Computed values

Calculations on substitutional Te on the As sublattice at an anti-phase boundary on (110) in cubic gallium(III) arsenide [F-43m] (translated along the interface relative to the ideal geometry, total charge +1) with r²SCAN (VASP) yield a Q_Bader(Te), site nearest the fault plane of -0.3 e, a minimum Te–As separation for the site nearest the fault plane of 2.625 Å, an off-center displacement of Te at the site closest to the fault plane of 0.02 Å, a Bader charge on Te in the bulk-like region far from the fault of -0.5 e, a distance from Te to its nearest Ga neighbor in the bulk-like region far from the fault of 2.682 Å and a distance of the Te atom from its ideal site in the bulk-like region far from the fault of 0.00 Å.
Calculations on the gas-phase reaction Mo(MeCp)(CO)2(NO) + NH3 → Mo(NH2)(CO)2(NO) + MeCpH with transition-state theory on CCSD(T)//PBE0-D3(BJ) (remark: not checked against measurements; the saddle lies below the separated products; the barrier from the reactants' complex may be much higher) yield a log10 of the pseudo-first-order rate constant in s⁻¹ at 100 Pa of co-reactant and 200 °C of -15.5, a log10 of the pseudo-first-order rate constant in s⁻¹ at 100 Pa of co-reactant and 300 °C of -12.4 and a log10 of the pseudo-first-order rate constant in s⁻¹ at 100 Pa of co-reactant and 400 °C of -10.2.